Calculated properties

formula  symmetry  functional  formation energy [eV per atom]
NiFe$_{2}$F$_{6}$  #12  r2SCAN+U  -2.41
CoMn$_{2}$OsO$_{6}$  #14  r2SCAN+U  -1.55
ScMn$_{2}$Co$_{3}$  #160  r2SCAN meta-GGA  -0.21
SrNi$_{2}$O$_{5}$  #15  r2SCAN meta-GGA  -1.53